Computed values

## bare Al(111), ordered monolayer of the carboxylic acid C7HF5O2 (R-COOH → RCOO* + ½ H2, R = pentafluorophenyl), 2.9 molecules per nm², 1 per cell
BEEF-vdW on rev-vdW-DF2 geometries results
remark: not checked against measurements
substrate work function before coating: 4.26 eV